First-principles data

At the DFT (r2SCAN) level, Sc2Ir12Si7 [P-6, no. 174] shows a net magnetic moment μ of 0.00 μB/atom.
At the r2SCAN+rVV10 level, SrBiO2Cl [Cmcm] shows a net magnetic moment μ of 0.00 μB/atom.
According to DFT (r2SCAN), MgPtCd [P63/mmc, no. 194] has a net magnetic moment μ of 0.00 μB/atom.
According to DFT (r2SCAN), Er4PSe3 [Cmmm] (remark: 4f moments left out) has a net magnetic moment μ of 0.00 μB/atom.
According to DFT (r2SCAN), Dy2CuAl3 [R-3m] (remark: 4f moments left out) has a net magnetic moment μ of 0.00 μB/atom.
At the r2SCAN+rVV10 level, HoClF2 [Pnma] (remark: 4f moments left out) shows a net magnetic moment μ of 0.00 μB/atom.
At the DFT (r2SCAN) level, Cu2IrO5 [C2/c, no. 15] shows a net magnetic moment μ of 0.00 μB/atom.
According to DFT (r2SCAN), Lu8FeGe3O20 [P1, no. 1] has a net magnetic moment μ of 0.00 μB/atom.
According to DFT (r2SCAN), Ca2Pt8P [P-6m2] has a net magnetic moment μ of 0.00 μB/atom.
At the vdW-DF-cx level, FeGa2S4 [P-3m1] shows a net magnetic moment μ of 0.00 μB/atom.
At the r2SCAN+rVV10 level, praseodymium stannate pyrochlore (remark: 4f moments left out) shows a net magnetic moment μ of 0.00 μB/atom.
At the DFT (r2SCAN) level, Mn12Ge5 [R32, no. 155] (remark: the magnetic order is undecided) shows a net magnetic moment μ of 0.82 μB/atom.
According to hybrid DFT (HSE06), Ag2AlBSe4 [I-4] has a net magnetic moment μ of 0.00 μB/atom.
According to DFT (r2SCAN), potassium metaphosphate [Pnma, no. 62] has a net magnetic moment μ of 0.00 μB/atom.
According to r2SCAN+rVV10, Tl5Nb2S4Cl9 [Immm, no. 71] has a net magnetic moment μ of 0.00 μB/atom.
According to r2SCAN+rVV10, ErVO4 [I41/a] (remark: 4f moments left out) has a net magnetic moment μ of 0.00 μB/atom.
According to DFT (r2SCAN), Co3AgN [Pm-3m, no. 221] has a net magnetic moment μ of 1.01 μB/atom.
At the r2SCAN+rVV10 level, antimony(III) azide [P-1, no. 2] shows a net magnetic moment μ of 0.00 μB/atom.
According to DFT (r2SCAN), Ti2Pd5Pt5 [C2/m] has a net magnetic moment μ of 0.00 μB/atom.
At the r2SCAN+rVV10 level, FeCo7 [Fm-3m] shows a net magnetic moment μ of 1.93 μB/atom.
At the DFT (r2SCAN) level, Pt3Be2 [P-3m1, no. 164] shows a net magnetic moment μ of 0.00 μB/atom.
At the DFT (r2SCAN) level, indium orthoniobate [P2/c, no. 13] shows a net magnetic moment μ of 0.00 μB/atom.
At the r2SCAN+rVV10 level, IrNb9S20 [P-1, no. 2] (remark: the magnetic order is undecided) shows a net magnetic moment μ of 0.00 μB/atom.
According to r2SCAN+rVV10, Hf3GeO8 [I-42m, no. 121] has a net magnetic moment μ of 0.00 μB/atom.